Calculations on MoO2Br2* + SiH3* → MoO2Br* + SiH3Br* on Mo(110) with RPBE//rev-vdW-DF2 (remark: a much lower path may exist; only an estimate, as no saddle converged; further bonds break past the saddle) yield an ETS − EIS, with the reactants adsorbed separately as the initial state of 3.25 eV.